DFT results

## hydrolytic cleavage of the Si-O linkage of Si(CH2OH)(OH)2-OSiH3 in neutral water (cluster model, low-k film or silane monolayer), 3 further explicit waters, in pure water, associative path
ωB97M-V/SMD//B3LYP-D4 results
remark: this method missed its lab check
Δ‡G at 25 °C (greatest increase from the reactants or any preceding local minimum): 81.2 kJ mol⁻¹
common logarithm of the transition-state theory (TST) rate per bond per second in pure water at 25 °C: -1.4

## aqueous cleavage of the Si-O bond of Si-OH at a corner of the cube Si8O12, whose other corners bear H (a cluster model of SiO2) by water (helped by H3PO4), 3 further explicit waters, etchant at 1 mol/L, an alternative to the lowest path found, associative path
PBE0-D3(BJ)/SMD//B3LYP-D4 results
remark: this method missed its lab check
Δ‡G at 25 °C (greatest increase from the reactants or any preceding local minimum): 80.1 kJ mol⁻¹

## the aqueous cleavage of the Si-O bond of SiF3-OSiH3 (a cluster model of SiO2) by OH⁻, 4 further explicit waters, etchant at 1 mol/L, an alternative to the lowest path found, associative path
ωB97M-V/SMD//B3LYP-D4 results
remark: this method missed its lab check; rough, as a constrained structure stands in for a saddle
Δ‡G at 25 °C (greatest increase from the reactants or any preceding local minimum): 65.8 kJ mol⁻¹

## breaking of the Si-N bond by F⁻(aq) in silicon nitride modeled as the cluster Si(NH2)2(OH)-NHSiH3, 1 further explicit water, etchant at 1 mol/L, associative path
ωB97M-V/C-PCM//B3LYP-D4 results
remark: this method missed its lab check; with so few waters the barrier may be far off; ωB97M-V's Si-N barriers are far below those from measured etch rates
Δ‡G at 25 °C (greatest increase from the reactants or any preceding local minimum): 57.2 kJ mol⁻¹
decadic logarithm of the Eyring–Polanyi rate per bond in s⁻¹ at 25 °C with etchant at 1 mol dm⁻³: 2.8

## Si–N bond cleavage by aqueous OH⁻ in the silicon nitride cluster model SiF3-NHSiH3, 4 further explicit waters, etchant at 1 mol/L, associative path
PBE0-D3(BJ)/SMD//B3LYP-D4 results
remark: this method missed its lab check; ωB97M-V's Si-N barriers are far below those from measured etch rates
Δ‡G at 25 °C (greatest increase from the reactants or any preceding local minimum): 50.1 kJ mol⁻¹
decadic logarithm of the Eyring–Polanyi rate per bond in s⁻¹ at 25 °C with etchant at 1 mol dm⁻³: 4.0

## Si-H bond of Si(SiH3)2F-H, a cluster model of Si, cleaved in water by OH⁻ with N(CH3)4⁺, 3 further explicit waters, etchant at 1 mol/L, its parts already together, an alternative to the lowest path found, associative path
ωB97M-V/C-PCM//B3LYP-D4 results
remark: this method missed its lab check; rough, as a constrained structure stands in for a saddle
Δ‡G at 25 °C (greatest increase from the reactants or any preceding local minimum): 50.1 kJ mol⁻¹

## edge-site Si–H bond scission of Si(OH)–H by NH2O⁻ in aqueous solution, modelled with a ten-atom silicon cage capped by H as on a (100) face, 3 further explicit waters, etchant at 1 mol/L, associative path
ωB97M-V/SMD//B3LYP-D4 results
remark: this method missed its lab check
Δ‡G at 25 °C (greatest increase from the reactants or any preceding local minimum): 52.1 kJ mol⁻¹
decadic logarithm of the Eyring–Polanyi rate per bond in s⁻¹ at 25 °C with etchant at 1 mol dm⁻³: 3.7
log k2 (Eyring, per bond, k2 in M⁻¹ s⁻¹, 25 °C, infinite dilution): 7.4

## the aqueous oxidation of the Si-H bond of SiH2(SiH3)-H (a cluster model of silicon) by peracetic acid, 3 further explicit waters, etchant at 1 mol/L, one-step oxidation
LC-ωPBE-D3(BJ)/SMD//B3LYP-D4 results
remark: this method missed its lab check
Δ‡G at 25 °C (greatest increase from the reactants or any preceding local minimum): 159.8 kJ mol⁻¹
decadic logarithm of the Eyring–Polanyi rate per bond in s⁻¹ at 25 °C with etchant at 1 mol dm⁻³: -15.2